Cs2AgF8 (C2/m) was studied in r2SCAN, where its effective density of states in the valence band at 300 K equals 2.4e+20 per cm³, its energy separation to the next valence band of the same spin equals 0.18 eV and its absolute energy difference between the majority- and minority-spin VBMs equals 0.53 eV.

Within r2SCAN+U, CrTiMoO6 (P42nm, No. 102) is found to have an effective density of states in the valence band at 300 K of 2.5e+20 per cm³, an energy separation to the next valence band of the same spin of 0.00 eV and an absolute energy difference between the majority- and minority-spin VBMs of 0.78 eV.